Calculations on B on Ga's site next to a vacancy of As in zinc-blende GaAs in F-43m (charge 0, spin 1/2, about Cs symmetry, nucleus: As with 4 Ga at 2.45 to 2.46 Å, 5.87 Å from the atom with the most spin, mean of 2 alike) with DD-PBE0 on HSE06 geometries (remark: this charge is never the stable one) yield a quadrupole coupling constant e²qQ/h of ⁷⁵As of 10.7 MHz and a spin-up minus spin-down electron count in the atom's Voronoi cell of 0.020 electrons.